Simulation summary

Q: What does Boltzmann equation in r²SCAN give for antiperovskite Ti3InC (Pm-3m) (temperature: 300) (remark: without scattering by electrons; metallic, and in good metals electrons carry most of the heat; the lattice part leaves out scattering by electrons, so may be too high)?
A: The direction-averaged lattice contribution to the thermal conductivity at room temperature from Boltzmann transport theory at the r2SCAN level is 16.55 W/(m·K), the lowest directional κ_L at room temperature (r2SCAN, phonon BTE) is 16.55 W/(m·K) and the lattice thermal conductivity anisotropy ratio κ_max/κ_min at room temperature (BTE, r2SCAN) is 1.00.

Task: estimate the Boltzmann equation in r²SCAN result for SrCaGe (Pnma) (temperature: 300).
Answer: direction-averaged lattice contribution to the thermal conductivity at room temperature from Boltzmann transport theory at the r2SCAN level 1.83 W/(m·K), lowest directional κ_L at room temperature (r2SCAN, phonon BTE) 1.71 W/(m·K), lattice thermal conductivity anisotropy ratio κ_max/κ_min at room temperature (BTE, r2SCAN) 1.11, average phonon linewidth-to-frequency ratio at room temperature from the Boltzmann transport equation with r2SCAN 1.53 % and relative coherence contribution to the lattice thermal conductivity at room temperature (BTE, r2SCAN) 7.61 %

Q: What does Boltzmann equation in r²SCAN give for OsAl2 (I4/mmm) (temperature: 300)?
A: The direction-averaged lattice contribution to the thermal conductivity at room temperature from Boltzmann transport theory at the r2SCAN level is 23.15 W/(m·K), the lowest directional κ_L at room temperature (r2SCAN, phonon BTE) is 22.76 W/(m·K), the lattice thermal conductivity anisotropy ratio κ_max/κ_min at room temperature (BTE, r2SCAN) is 1.03, the average phonon linewidth-to-frequency ratio at room temperature from the Boltzmann transport equation with r2SCAN is 0.80 % and the relative coherence contribution to the lattice thermal conductivity at room temperature (BTE, r2SCAN) is 0.00 %.

Q: What does Boltzmann equation in r²SCAN+rVV10 give for SmHfF7 (P2_1) (temperature: 300)?
A: The direction-averaged lattice contribution to the thermal conductivity at room temperature from Boltzmann transport theory at the r2SCAN level is 1.07 W/(m·K), the lowest directional κ_L at room temperature (r2SCAN, phonon BTE) is 1.01 W/(m·K), the lattice thermal conductivity anisotropy ratio κ_max/κ_min at room temperature (BTE, r2SCAN) is 1.10, the average phonon linewidth-to-frequency ratio at room temperature from the Boltzmann transport equation with r2SCAN is 6.10 % and the relative coherence contribution to the lattice thermal conductivity at room temperature (BTE, r2SCAN) is 45.00 %.